Computed values

clean tungsten (110) surface, reaction Hf(NMe2)4 → C8H23HfN4* + H* (by C-H scission; Hf(NMe2)4 = tetrakis(dimethylamido)hafnium) at a full inhibitor layer of hexafluoroacetylacetone (enol) (bound by Hhfac → C5HO2F6* + ½ H2; 2.0 per nm²), 1.48 nm² cell, gas at 10 Pa by transition-state theory on rev-vdW-DF2//r2SCAN+rVV10 (remark: not checked against measurements; a product has no bond to the surface, and might desorb; assumes that the H is carried off; the inhibitors move aside, over an unknown barrier; with estimated vibrations) → log10 of the site-normalized net reaction rate in s⁻¹ at 150 °C, with competing channels neglected -1.7, log10 of the site-normalized net reaction rate in s⁻¹ at 250 °C, with competing channels neglected -2.7, log10 of the site-normalized net reaction rate in s⁻¹ at 350 °C, with competing channels neglected -3.3
diamond (carbon), Pd interstitial by DD-RSH-CAM (remark: a lower state may be missing; not converged with the cell's size; less sure for a partly filled d or f shell; this method missed its lab check) → (-1/-2) thermodynamic transition level above the valence band edge 5.00 eV, (-1/-2) thermodynamic transition level below the conduction band edge 0.56 eV